r2SCAN predicts that Co16Al15B [P2/c, no. 13] has a net spin moment of 0.0 Bohr magnetons per atom.
r2SCAN gives Sm2FeRh5B2 [P4/mbm, no. 127] (remark: 4f moments left out) a net spin moment of 0.4 Bohr magnetons per atom.
HSE06+D3 gives (NH4)8(ClO4)(IO4)7 [P-4] a net spin moment of 0.0 Bohr magnetons per atom.
r2SCAN+rVV10 predicts that LaPr2AlN4 [Ima2, no. 46] (remark: 4f moments left out) has a net spin moment of 0.0 Bohr magnetons per atom.
vdW-DF3-opt2 predicts that RbPb2I4Br [C2/m, no. 12] has a net spin moment of 0.0 Bohr magnetons per atom.
r2SCAN gives Co15RuAl15B [Pc, no. 7] a net spin moment of 0.0 Bohr magnetons per atom.
r2SCAN+rVV10 predicts that NaAcOTe [P4/nmm] has a net spin moment of 0.0 Bohr magnetons per atom.
r2SCAN+rVV10 predicts that Pb2Mn5O12 [P-1, no. 2] has a net spin moment of 0.0 Bohr magnetons per atom.
r2SCAN gives Pd8Zr27N24 [R32, no. 155] a net spin moment of 0.0 Bohr magnetons per atom.
r2SCAN predicts that Gd13Sc3O24 [R-3] (remark: the magnetic order is undecided) has a net spin moment of 0.2 Bohr magnetons per atom.
r2SCAN+rVV10 predicts that Bi2BeTaVO9 [Cm, no. 8] has a net spin moment of 0.0 Bohr magnetons per atom.
r2SCAN+rVV10 gives Tl3CaHgTa3O14 [R-3m, no. 166] a net spin moment of 0.0 Bohr magnetons per atom.
r2SCAN+D4 gives Hf4TiPo2 [I4/mmm] (remark: the magnetic order is undecided) a net spin moment of 0.0 Bohr magnetons per atom.
HSE06 predicts that Nb2Mo3O14 [R-3m] has a net spin moment of 0.0 Bohr magnetons per atom.
r2SCAN predicts that Cu2Ga2Al4TeS9 [P1] has a net spin moment of 0.0 Bohr magnetons per atom.
r2SCAN gives CoRhGe2 [C2/m, no. 12] (remark: the magnetic order is undecided) a net spin moment of 0.0 Bohr magnetons per atom.
PBEsol gives tantalum monoxide (TaO) [Pm-3m, no. 221] a net spin moment of 0.0 Bohr magnetons per atom.
r2SCAN gives Na7Nb2O9 [P-1] (remark: the magnetic order is undecided) a net spin moment of 0.1 Bohr magnetons per atom.
r2SCAN predicts that Ti3N [R-3c, no. 167] has a net spin moment of 0.0 Bohr magnetons per atom.
r2SCAN+rVV10 predicts that Ga6Se7 [P3m1, no. 156] has a net spin moment of 0.0 Bohr magnetons per atom.
r2SCAN+U gives titanium sesquioxide (Ti2O3) [Fddd, no. 70] a net spin moment of 0.0 Bohr magnetons per atom.
r2SCAN+U gives Ba16Cu7ThHfTe7O48 [Amm2, no. 38] (remark: the magnetic order is undecided) a net spin moment of 0.0 Bohr magnetons per atom.
r2SCAN predicts that Sr10Ni5O19 [Immm, no. 71] (remark: the magnetic order is undecided) has a net spin moment of 0.1 Bohr magnetons per atom.
HSE06 gives BaTiSiO5 [P21/c] a net spin moment of 0.0 Bohr magnetons per atom.